Calculated properties

Task: estimate the r²SCAN result for 193Ir Mössbauer spectroscopy of Ca2Ir4GeAs3 in P-4m2, No. 115.
Answer: average isomer shift relative to Ir metal -0.33 mm/s